Calculated properties

r2SCAN+rVV10 run on Pb2As3O6Cl [Pnma] finished: first-neighbor distance r(As–O) = 1.74 Å, first-neighbor distance r(Pb–O) = 2.31 Å, first-neighbor distance r(Pb–Cl) = 3.07 Å
r2SCAN run on Sc3RhGa2 intermetallic [P4/mmm, No. 123] finished: first-neighbor distance r(Sc–Rh) = 2.80 Å, first-neighbor distance r(Sc–Ga) = 2.88 Å
r2SCAN run on scandium cobalt phosphide (ScCo5P2) [Immm, No. 71] finished: first-neighbor distance r(Co–P) = 2.15 Å, first-neighbor distance r(Sc–P) = 2.75 Å
r2SCAN run on Zr3Ni8Ga [R3m] finished: shortest Ni–Ni distance = 2.39 Å, first-neighbor distance r(Ni–Ga) = 2.66 Å, first-neighbor distance r(Zr–Ni) = 2.72 Å
r2SCAN+U+rVV10 run on rubidium copper manganese chloride (Rb2Cu2MnCl6) [C2/m, No. 12] finished: first-neighbor distance r(Cu–Cl) = 2.22 Å, first-neighbor distance r(Mn–Cl) = 2.52 Å, first-neighbor distance r(Rb–Cl) = 3.29 Å
r2SCAN run on Zr2Ti3Ni2 intermetallic [C2/m, No. 12] finished: first-neighbor distance r(Ti–Ni) = 2.34 Å, first-neighbor distance r(Zr–Ni) = 2.77 Å
r2SCAN run on La4CO3 [P2/c, No. 13] finished: first-neighbor distance r(La–C) = 2.56 Å, first-neighbor distance r(La–O) = 2.60 Å
r2SCAN+rVV10 run on IrCsHBr6 [P1, No. 1] finished: first-neighbor distance r(H–Br) = 1.55 Å, first-neighbor distance r(Ir–Br) = 2.43 Å, first-neighbor distance r(Cs–Br) = 3.59 Å
r2SCAN+rVV10 run on bismuth vanadium oxide (Bi4V2O11) [P1, No. 1] finished: first-neighbor distance r(V–O) = 1.65 Å, first-neighbor distance r(Bi–O) = 2.09 Å
r2SCAN run on LaZnAsN [P63mc] finished: first-neighbor distance r(Zn–N) = 1.93 Å, first-neighbor distance r(La–N) = 2.39 Å, first-neighbor distance r(Zn–As) = 2.51 Å
r2SCAN run on iron protactinium oxide (FePa4O10) [I4/m, No. 87] finished: first-neighbor distance r(Pa–O) = 2.28 Å, first-neighbor distance r(Fe–O) = 2.38 Å
r2SCAN run on BaB4Se7 [Pmn21, No. 31] finished: first-neighbor distance r(B–Se) = 2.03 Å, first-neighbor distance r(Ba–Se) = 3.37 Å